CdMg3Te4 (P6_3/mmc), H interstitial / r2SCAN+rVV10, against HSE06's band edges / formation energy of H_i⁺ at the VBM: 1.06 eV
In2HgCu2S5 (Cm), H interstitial / r2SCAN, against HSE06's band edges / formation energy of H_i⁺ at the VBM: 0.70 eV
MoWSe2S2 (P-6m2), H interstitial / r2SCAN+rVV10, against HSE06's band edges / formation energy of H_i⁺ at the VBM: 0.70 eV
Li2TaNbO4 (P-6m2), interstitial H / r2SCAN, against HSE06's band edges / formation energy of H_i⁺ at the VBM: 1.26 eV
TaCuS3 (P-1), H interstitial / r2SCAN, against HSE06's band edges / formation energy of H_i⁺ at the VBM: 0.23 eV
Cd2HgSeS2 (Cmc2_1), H interstitial / r2SCAN, against HSE06's band edges / formation energy of H_i⁺ at the VBM: 0.10 eV
AlNbO3 (P-62m), interstitial H / r2SCAN, against HSE06's band edges / formation energy of H_i⁺ at the VBM: 0.99 eV
AlCu2Si2As3Se2 (Imm2), H interstitial / r2SCAN, against HSE06's band edges / formation energy of H_i⁺ at the VBM: 1.56 eV
wurtzite indium nitride (P6_3mc), H interstitial / r2SCAN, against HSE06's band edges / formation energy of H_i⁺ at the VBM: -0.11 eV
copper magnesium tin selenide (Cu2MgSnSe4) (I-4), H interstitial / r2SCAN, against HSE06's band edges / formation energy of H_i⁺ at the VBM: 0.99 eV
CuBiS (P1), H interstitial / r2SCAN, against HSE06's band edges / formation energy of H_i⁺ at the VBM: 0.91 eV
YAsP4 (P2_1/m), H interstitial / r2SCAN, against HSE06's band edges / formation energy of H_i⁺ at the VBM: 0.40 eV
InCdPS (R3m), H interstitial / r2SCAN, against HSE06's band edges / formation energy of H_i⁺ at the VBM: 0.34 eV
Cu2In2Se3S (C2), interstitial H / r2SCAN, against HSE06's band edges / formation energy of H_i⁺ at the VBM: 0.95 eV
CuBTe2 (I-42d), interstitial H / r2SCAN+rVV10, against HSE06's band edges / formation energy of H_i⁺ at the VBM: 1.82 eV
KBa5Po(BO3)3 (I4/mcm), interstitial H / r2SCAN, against HSE06's band edges / formation energy of H_i⁺ at the VBM: 1.40 eV
BeHgTe2 (I-42d), H interstitial / r2SCAN+rVV10, against HSE06's band edges / formation energy of H_i⁺ at the VBM: 1.12 eV
Hg4MgTe5 (I-4m2), H interstitial / r2SCAN+rVV10, against HSE06's band edges / formation energy of H_i⁺ at the VBM: 1.02 eV
Hg2ZnS3 (Cmc21), interstitial H / r2SCAN, against HSE06's band edges / formation energy of H_i⁺ at the VBM: 0.14 eV
anti-bixbyite zinc nitride, H interstitial / r2SCAN, against HSE06's band edges / formation energy of H_i⁺ at the VBM: -0.60 eV
GaRe6As13 (R3m), H interstitial / r2SCAN, against HSE06's band edges / formation energy of H_i⁺ at the VBM: 0.82 eV
Sn2ZnCdAs4 (I-4), H interstitial / r2SCAN+rVV10, against HSE06's band edges / formation energy of H_i⁺ at the VBM: 1.07 eV
SbSe2 (C2/m), interstitial H / r2SCAN+rVV10, against HSE06's band edges / formation energy of H_i⁺ at the VBM: 1.01 eV
Be10Cd9PbTe20 (I-4), H interstitial / r2SCAN+rVV10, against HSE06's band edges / formation energy of H_i⁺ at the VBM: 1.20 eV